delafossite ScCuO2 [R-3m], element: Cu by PBEsol+U+V (U and V by linear response) => largest moment of an atom by PBEsol+U+V 0.00 μB
normal spinel Fe2ZnO4, element: Fe by PBEsol+U+V (U and V by linear response) => largest moment of an atom by PBEsol+U+V 3.95 μB